Formula & System & Functional & Remark & Result \\
\hline
amorphous In-Zn oxide (In:Zn = 1:5) & O atom (neighbours Zn at 1.91 Å (which has 4 O), Zn at 1.99 Å (5 O), In at 2.16 Å (6 O), In at 2.28 Å (5 O)), defect-free, quenched sample 5, 1 eV broadening, energy scale calibrated to ZnO's measured peak & LAK with a full core hole on r2SCAN geometries & such values missed their lab check; a learned potential made the glass & onset of the O K-edge absorption (where the cross-section reaches 0.25 Mb) 531.79 eV; centroid of the O K-edge absorption (over 528 to 548 eV) 538.68 eV; peak energy of the O K-edge absorption (1st of 3 peaks) 533.4 eV; peak energy of the O K-edge absorption (2nd of 3 peaks) 539.4 eV; peak energy of the O K-edge absorption (3rd of 3 peaks) 541.9 eV \\
amorphous indium gallium zinc oxide with an atomic ratio of In:Ga:Zn = 2:3:1 & O atom (neighbours Ga at 1.88 Å (which has 4 O), Ga at 1.88 Å (4 O), Ga at 1.89 Å (5 O)), defect-free quenched configuration #3, spectral broadening 1 eV, measured ZnO peak used as the energy calibration standard & r2SCAN with half a core hole & such values missed their lab check; a learned potential made the glass & onset of the O K-edge absorption (where the cross-section reaches 0.25 Mb) 532.95 eV; centroid of the O K-edge absorption (over 528 to 548 eV) 539.31 eV; peak energy of the O K-edge absorption (1st of 2 peaks) 535.3 eV; peak energy of the O K-edge absorption (2nd of 2 peaks) 537.3 eV \\
amorphous indium-gallium oxide (1:2 In:Ga) & O atom (neighbours Ga at 1.86 Å (which has 4 O), Ga at 1.88 Å (4 O), In at 2.10 Å (6 O); 2.23 Å from the defect) at an O vacancy (charge 0; the missing O was bonded to 3 In and 1 Ga; nearest metals In at 1.7 Å, Ga at 2.1 Å, In at 2.3 Å, In at 2.4 Å and Ga at 3.0 Å), broadening = 1 eV, energy calibrated to expt. ZnO peak & LAK with a full core hole on r2SCAN geometries & such values missed their lab check; a learned potential made the glass & onset of the O K-edge absorption (where the cross-section reaches 0.25 Mb) 532.50 eV; centroid of the O K-edge absorption (over 528 to 548 eV) 538.83 eV; peak energy of the O K-edge absorption (1st of 3 peaks) 534.9 eV; peak energy of the O K-edge absorption (2nd of 3 peaks) 538.7 eV; peak energy of the O K-edge absorption (3rd of 3 peaks) 546.2 eV \\
amorphous In-Ga oxide (In:Ga = 1:5) & O atom (neighbours Ga at 1.78 Å (which has 4 O), Ga at 1.79 Å (4 O)), defect-free, quenched sample 6, 1 eV broadening, energy scale calibrated to ZnO's measured peak & r2SCAN with a full core hole & such values missed their lab check; a learned potential made the glass & onset of the O K-edge absorption (where the cross-section reaches 0.25 Mb) 531.62 eV; centroid of the O K-edge absorption (over 528 to 548 eV) 538.35 eV; peak energy of the O K-edge absorption (1st of 4 peaks) 533.5 eV; peak energy of the O K-edge absorption (2nd of 4 peaks) 534.9 eV; peak energy of the O K-edge absorption (3rd of 4 peaks) 537.9 eV; peak energy of the O K-edge absorption (4th of 4 peaks) 544.0 eV \\
amorphous indium-gallium oxide (2:1 In:Ga) & O atom (of those within 4 Å) whose 1s level changes most at an O vacancy (charge 0) & LAK with a full core hole on r2SCAN geometries & such values missed their lab check; a learned potential made the glass; some sites may ionize in a larger cell; some sites aren't minima in HSE06; some sites include a lasting rearrangement of the glass & onset of the O K-edge absorption (where the cross-section reaches 0.25 Mb, with 1 eV broadening, calibrated to ZnO's measured peak, mean over 29 sites) 531.57 eV; onset of the O K-edge absorption (where the cross-section reaches 0.25 Mb, with 1 eV broadening, calibrated to ZnO's measured peak, lowest of 29 sites) 530.89 eV; onset of the O K-edge absorption (where the cross-section reaches 0.25 Mb, with 1 eV broadening, calibrated to ZnO's measured peak, highest of 29 sites) 532.77 eV; scatter (1σ) of the onset of the O K-edge absorption (over 29 sites) 0.47 eV; onset of the O K-edge absorption (where the cross-section reaches 0.25 Mb, with 1 eV broadening, calibrated to ZnO's measured peak, mean over the 4 sites where it's bonded to 2 In and 1 Ga) 531.19 eV; onset of the O K-edge absorption (where the cross-section reaches 0.25 Mb, with 1 eV broadening, calibrated to ZnO's measured peak, mean over the 6 sites where it's bonded to 2 In and 2 Ga) 531.84 eV \\
amorphous Ga-Zn oxide (Ga:Zn = 1:1) & O atom (of a hydroxyl; neighbours Zn at 2.04 Å (which has 4 O), Zn at 2.08 Å (4 O), Zn at 2.15 Å (4 O); H at 0.983 Å; 0.98 Å from the defect) at interstitial H (charge +1; as a hydroxyl; nearest metals Zn at 2.4 Å, Zn at 2.5 Å, Zn at 2.5 Å, Ga at 3.0 Å and Zn at 3.0 Å), 1 eV broadening, energy scale calibrated to ZnO's measured peak & r2SCAN with half a core hole & such values missed their lab check; a learned potential made the glass & onset of the O K-edge absorption (where the cross-section reaches 0.25 Mb) 534.12 eV; centroid of the O K-edge absorption (over 528 to 548 eV) 539.84 eV; peak energy of the O K-edge absorption (the only peak) 538.5 eV \\
underdense amorphous InGaZnO$_{4}$ of density 5.53 g/cm³ & O atom (neighbours Zn at 1.83 Å (which has 3 O), Ga at 1.84 Å (4 O), In at 2.15 Å (6 O); 3.07 Å from the defect) at an O vacancy (charge +2; the missing O was bonded to 1 Ga and 3 Zn; nearest metals Ga at 2.3 Å, Zn at 2.6 Å, Zn at 3.1 Å, Zn at 3.5 Å and Ga at 3.6 Å), broadening = 1 eV, energy calibrated to expt. ZnO peak & r2SCAN with half a core hole & such values missed their lab check; a learned potential made the glass & onset of the O K-edge absorption (where the cross-section reaches 0.25 Mb) 531.56 eV; centroid of the O K-edge absorption (over 528 to 548 eV) 538.84 eV; peak energy of the O K-edge absorption (1st of 2 peaks) 534.1 eV; peak energy of the O K-edge absorption (2nd of 2 peaks) 537.8 eV \\
amorphous indium gallium zinc oxide with an atomic ratio of In:Ga:Zn = 3:2:1 & O atom (neighbours Ga at 1.84 Å (which has 4 O), In at 2.04 Å (6 O), In at 2.28 Å (6 O)), defect-free quenched configuration #1, spectral broadening 1 eV, measured ZnO peak used as the energy calibration standard & r2SCAN with half a core hole & such values missed their lab check; a learned potential made the glass & onset of the O K-edge absorption (where the cross-section reaches 0.25 Mb) 531.75 eV; centroid of the O K-edge absorption (over 528 to 548 eV) 538.50 eV; peak energy of the O K-edge absorption (1st of 2 peaks) 534.1 eV; peak energy of the O K-edge absorption (2nd of 2 peaks) 538.2 eV \\